W3Ti (space group #25)
functional: GAM
remark: doubtful
D(E) averaged from about 0.2 eV below to about 0.2 eV above EF: 0.906 states/eV per atom

Hf2Mo (space group #63), uniaxial [010] strain of -1%
functional: v2-sregTM
D(E) averaged from about 0.2 eV below to about 0.2 eV above EF: 1.083 states/eV per atom

Cu2PtAl3 (space group Cmmm)
functional: DFT-LDA
D(E) averaged from about 0.2 eV below to about 0.2 eV above EF: 0.261 states/eV per atom

Nb2WB6 (space group R-3m)
functional: HSE06 hybrid DFT
D(E) averaged from about 0.2 eV below to about 0.2 eV above EF: 0.341 states/eV per atom

MnAu2 (space group #71), same cell size and shape as MnPt2
functional: r2SCAN meta-GGA
D(E) averaged from about 0.2 eV below to about 0.2 eV above EF: 0.326 states/eV per atom
⟨vF⟩: 8.151 10⁵ m/s
spin polarization near the Fermi level: -21.02 %
maximum local spin moment: 4.085 Bohr magnetons
measured: unstrained MnAu2 (CaC2 type, I4/mmm): ordered moment 3 μB (for Mn)

ordered Cd0.5Zn0.5PbAs2 (space group #82)
functional: HSE06 hybrid DFT
D(E) averaged from about 0.2 eV below to about 0.2 eV above EF: 0.016 states/eV per atom

TaTiCN (space group #187), same cell size and shape as TaWCN
functional: DFT (PBEsol)
D(E) averaged from about 0.2 eV below to about 0.2 eV above EF: 0.773 states/eV per atom

NiPt2 (space group I4/mmm)
functional: HSE06 hybrid DFT
D(E) averaged from about 0.2 eV below to about 0.2 eV above EF: 0.360 states/eV per atom
spin polarization near the Fermi level: -20.29 %
maximum local spin moment: 1.357 Bohr magnetons

Cu3Te2 (space group #155)
functional: DFT (PBEsol)
D(E) averaged from about 0.2 eV below to about 0.2 eV above EF: 0.636 states/eV per atom
elastic stiffness c11: 133.4 GPa
elastic stiffness c12: 73.79 GPa
elastic stiffness c13: 54.24 GPa
elastic stiffness c33: 86.20 GPa
elastic stiffness c44: -2.69 GPa

phi-AgIn2 (space group I4/mcm), at 0.5 GPa
functional: vdW-DF-cx
D(E) averaged from about 0.2 eV below to about 0.2 eV above EF: 0.393 states/eV per atom

Ni2CuAl3 (space group #65), under an applied pressure of 20 GPa
functional: r2SCAN meta-GGA
D(E) averaged from about 0.2 eV below to about 0.2 eV above EF: 0.234 states/eV per atom

Hf2Pt3Al (space group #166)
functional: r2SCAN+D3(BJ)
D(E) averaged from about 0.2 eV below to about 0.2 eV above EF: 0.795 states/eV per atom

CaCu2Sn2 (space group C2/m), -1.5% uniaxial strain along [001], other dimensions held
functional: DFT (PBEsol)
D(E) averaged from about 0.2 eV below to about 0.2 eV above EF: 0.370 states/eV per atom
E(ε) − E(0): 2.034 meV per atom
uniaxial stress σ (positive in tension): -2.081 GPa

Ti4ZnSiC2 (space group #187)
functional: vdW-DF-C09
D(E) averaged from about 0.2 eV below to about 0.2 eV above EF: 0.498 states/eV per atom

RuNiZnGa (space group #216)
functional: HISS
D(E) averaged from about 0.2 eV below to about 0.2 eV above EF: 0.258 states/eV per atom
⟨vF⟩: 8.238 10⁵ m/s
GH: 99.36 GPa
Young's modulus (Voigt–Reuss–Hill average): 256.4 GPa
elastic stiffness c11: 304.3 GPa
elastic stiffness c12: 153.1 GPa

TiPdAs (space group #189)
functional: HSE06 hybrid DFT
D(E) averaged from about 0.2 eV below to about 0.2 eV above EF: 0.105 states/eV per atom
spin polarization near the Fermi level: 2.92 %
maximum local spin moment: 0.935 Bohr magnetons

ordered Zr0.5Ti1.5Ge (space group #107)
functional: r2SCAN+SOC
D(E) averaged from about 0.2 eV below to about 0.2 eV above EF: 0.954 states/eV per atom

Rh2Ni2Mg3In (space group #69), +3% (100) biaxial strain, out-of-plane dimension fixed
functional: r2SCAN+rVV10
D(E) averaged from about 0.2 eV below to about 0.2 eV above EF: 0.245 states/eV per atom
E(ε) − E(0): 21.96 meV per atom
average of the two in-plane principal stresses (tension taken as positive): 7.583 GPa

2H-tantalum disulfide, +3% (0001) biaxial strain, out-of-plane dimension fixed
functional: HSE06+D3(BJ)
D(E) averaged from about 0.2 eV below to about 0.2 eV above EF: 0.672 states/eV per atom
E(ε) − E(0): 29.09 meV per atom
average of the two in-plane principal stresses (tension taken as positive): 8.258 GPa

PdSnTe4 (space group #12)
functional: r2SCAN+D3(BJ)
D(E) averaged from about 0.2 eV below to about 0.2 eV above EF: 0.189 states/eV per atom

Au2Ge2BiSb (space group #6)
functional: HSE06 hybrid DFT
remark: doubtful: it relaxed to a cell whose proportions differ from the given one's by over 8%
D(E) averaged from about 0.2 eV below to about 0.2 eV above EF: 0.397 states/eV per atom

TiHfCN (space group #25)
functional: TM
D(E) averaged from about 0.2 eV below to about 0.2 eV above EF: 0.684 states/eV per atom
⟨vF⟩: 2.620 10⁵ m/s

MgZrCo (space group #63), under an applied pressure of 6 GPa
functional: r2SCAN+rVV10
D(E) averaged from about 0.2 eV below to about 0.2 eV above EF: 0.632 states/eV per atom

RhCu3 (space group #47), same cell size and shape as AuCu3
functional: SCAN+rVV10
remark: doubtful: the cells may be in different spin or electronic states, so their differences needn't come from the stated change
D(E) averaged from about 0.2 eV below to about 0.2 eV above EF: 0.714 states/eV per atom
⟨vF⟩: 3.783 10⁵ m/s

In4NPAs2 (space group #156), -1.5% biaxial strain parallel to (10-10)
functional: DFT (PBEsol)
D(E) averaged from about 0.2 eV below to about 0.2 eV above EF: 0.091 states/eV per atom
E(ε) − E(0): 3.535 meV per atom
average of the two in-plane principal stresses (tension taken as positive): -1.630 GPa

C2Si3 (space group #160)
functional: HSE06 hybrid DFT
D(E) averaged from about 0.2 eV below to about 0.2 eV above EF: 0.116 states/eV per atom

layered LiMoO2 (space group #166), under an applied pressure of 4 GPa
functional: revTPSS
D(E) averaged from about 0.2 eV below to about 0.2 eV above EF: 0.242 states/eV per atom
⟨vF⟩: 6.543 10⁵ m/s

TiNbZn2 (space group #123), uniaxial [100] strain of +1%
functional: SCAN
D(E) averaged from about 0.2 eV below to about 0.2 eV above EF: 0.605 states/eV per atom
⟨vF⟩: 4.248 10⁵ m/s

ZrNbWPd (space group #71), uniaxial [010] strain of -1%
functional: optB88-vdW
D(E) averaged from about 0.2 eV below to about 0.2 eV above EF: 0.756 states/eV per atom

ScTa2Ga4 (space group #139)
functional: DFT (PBEsol)
D(E) averaged from about 0.2 eV below to about 0.2 eV above EF: 0.389 states/eV per atom
GH: 80.07 GPa
Young's modulus (Voigt–Reuss–Hill average): 201.4 GPa
elastic stiffness c11: 213.5 GPa
elastic stiffness c12: 118.8 GPa
elastic stiffness c13: 78.13 GPa

Pd2CuAl3 (space group #164)
functional: HSE06 hybrid DFT
D(E) averaged from about 0.2 eV below to about 0.2 eV above EF: 0.169 states/eV per atom

L12 MgAl3, same cell size and shape as MgGa3
functional: SCAN
D(E) averaged from about 0.2 eV below to about 0.2 eV above EF: 0.323 states/eV per atom